DFT results

PBEsol gives neutral V_Hf in magnesium hafnate (MgHfO3) (space group R3c) (40-atom cell, from the pure elements) a defect formation enthalpy ΔH_f of 17.05 eV. r2SCAN+rVV10 gives MoTiS4 (space group P-1) an average DOS within approximately ±0.4 eV of the Fermi level of 0.533 states/eV per atom. PBEsol gives N_C (next to 3 Si and 1 Ta) in TaSiC2 (space group P6_3mc) (6.25% N) an a of 3.172 angstrom, a lattice constant c of 11.12 angstrom, a ⟨d_NN⟩ (dopant site, 4-fold coordination) of 1.993 angstrom and a volume change per atom of -0.564 %. PBE+D3(BJ) predicts that a two-dimensional crystal of GaIn3TeSe3 (space group Cm) (1 layer) has a cleaving energy of 0.31 J/m^2. r²SCAN predicts that a neutral Y vacancy in AuCu3-type YIn3 (space group Pm-3m) (32-atom cell, In-rich) (remark: doubtful: it includes the strain energy of another functional's geometry) has a defect formation enthalpy ΔH_f of 0.30 eV. HSE06@PBE gives Na2Cs2TeS (space group P4mm) a calculated widest gap in the density of states around E_F of 2.815 eV and a calculated E_gap (HOMO-LUMO) of 2.815 eV. PBE gives neutral V_N (site 3 of 6) in Al2GaN3 (space group Cm) (36-atom cell) a net spin magnetisation per cell of 0.999 μ_B and a maximum local spin moment of 0.045 μ_B. PBE+D3(BJ) gives YCBr (space group C2/m) an average DOS within approximately ±0.4 eV of the Fermi level of 0.264 states/eV per atom. r²SCAN predicts that Ba4F4BrClI2 (space group I4mm) has a Voigt–Reuss–Hill shear modulus of 15.27 GPa, a Young's modulus (Voigt–Reuss–Hill average) of 38.99 GPa, a Γ-point frequency of the computational cell's topmost phonon branch of 297.5 cm^-1, a formation energy referenced to the P4mm phases of Ba2F2BrI and Ba2F2ClI of 1.083 meV per atom, a Poisson's ratio (Voigt–Reuss–Hill average) of 0.277 and an isotropic aggregate V_P of 3.152 km s⁻¹. r²SCAN predicts that a (110)-oriented surface of TaTiSi4 (space group F222) (4.1 Å film) has a work function of 3.81 eV. PBEsol gives a (11-20)-oriented surface of cadmium(II) selenide (CdSe) (space group P6_3/mmc) (4.1 Å film) an EA of 4.76 eV. Experiment gives CdSe (wurtzite, P63mc) an electron affinity of 4.95 eV (300 K). rSCAN predicts that the (010) surface of Sb4Se3Te3 (space group C2/m) (8.3 Å film) has an ionization potential of 5.10 eV. PBE gives a (010)-oriented surface of SnAg2BaSe4 (space group I222) (7.7 Å film) a mean nearest-neighbor separation of 2.640 angstrom, a slab thickness between the outermost nuclei of 7.011 angstrom and a minimum distance between any two atoms of 2.522 angstrom. PBEsol predicts that Zr_Hf in C11b CuHf2 (under -0.8% of biaxial strain in the (001) plane, 10% Zr) has an a of 3.109 angstrom, a lattice constant c of 11.15 angstrom, a ⟨d_NN⟩ (dopant site, 12-fold coordination) of 2.999 angstrom and a volume change per atom of 0.203 %. WC gives a (110)-oriented surface of SnHfS4 (space group I4_1/a) (6.6 Å film) (remark: doubtful: it includes the strain energy of another functional's geometry) a surface energy per unit area of 0.65 J/m^2. LDA predicts that BiGaZnNi (space group P3m1) has an a of 4.058 angstrom, a lattice constant c of 4.955 angstrom, a density of 9.464 g/cc, a mean nearest-neighbor separation of 2.434 angstrom and a minimum distance between any two atoms of 2.315 angstrom. HSE06 predicts that the (11-20) surface of Al2AsSb (space group R3m) (18.7 Å film) has an EA of 4.14 eV. PBE gives delafossite copper indium oxide a formation enthalpy of -1.11 eV per atom. PBE predicts that a (110)-oriented surface of NiFe2 (space group I4/mmm) (5.3 Å film) has an average DOS within approximately ±0.2 eV of the Fermi level of 1.134 states/eV per atom, an electron spin polarization in an energy window around E_F of -67.37 % and a maximum local spin moment of 2.896 μ_B. PBEsol predicts that a (010)-oriented surface of AlIn3P2As2 (space group Cm) (6.2 Å film) has a surface energy per unit area of 0.71 J/m^2. rev-vdW-DF2 predicts that W3MoS12 (space group P4) (remark: doubtful: the cell and its end members may not have kept one structure) has a formation energy referenced to the P4/ncc phases of WS3 and MoS3 of -0.043 meV per atom. PBE gives BiAgO2 (space group Pmc2_1) an a of 4.617 angstrom, a lattice parameter b of 5.965 angstrom, a lattice constant c of 4.884 angstrom, a density of 8.614 g/cc, a mean nearest-neighbor separation of 2.275 angstrom and a minimum distance between any two atoms of 2.168 angstrom. LDA gives a (100)-oriented surface of t-hafnium(IV) oxide (10.8 Å film) (remark: doubtful: the cells may differ in a second way, such as a distortion that only some of them made, so their differences needn't come from the stated change) a surface energy per unit area of 1.45 J/m^2. SevenNet-l3i5 (machine-learned potential) gives a (11-20)-oriented surface of AlZnScO4 (space group R3m) (8.0 Å film) a surface energy per unit area of 1.10 J/m^2. WC predicts that Pd substituting for Sn (site 2 of 3) in HfSn3O8 (space group Pmmm) (1 in 6) (remark: doubtful: it includes the strain energy of another functional's geometry) has a substitutional energy of 4.30 eV. SevenNet-l3i5 (machine-learned potential) gives Pb2TeS (space group P4/mmm) (remark: doubtful: the cell and its end members may not have kept one structure) a formation energy referenced to the Fm-3m phases of PbTe and PbS of 80.33 meV per atom. PBE predicts that a (001)-oriented surface of rock-salt titanium(III) nitride (space group Fm-3m) (4.2 Å film) has a work function of 2.64 eV. When TiN (Fm-3m) is measured, the work function is 4.7 eV. PBEsol predicts that a (11-20)-oriented surface of NiPtRu2 (space group P3m1) (6.7 Å film) has a surface energy per unit area of 2.98 J/m^2. r2SCAN+rVV10 gives Cr_Mo in RuMo (space group P-6m2) (1 in 18) a substitutional energy of 0.45 eV. PBE+D3(BJ) predicts that Nb_Hf in TiHfTe4 (space group P-3m1) (1 in 4) has an average DOS within approximately ±0.4 eV of the Fermi level of 0.441 states/eV per atom. WC predicts that a (110)-oriented surface of AlYSi (space group Cmcm) (7.4 Å film) has an average DOS within approximately ±0.2 eV of the Fermi level of 0.577 states/eV per atom. LDA gives Sb substituting for S (next to 4 Zn) in HgZn3S2Se2 (space group Amm2) (25% Sb) a calculated E_gap (HOMO-LUMO) of 0.000 eV.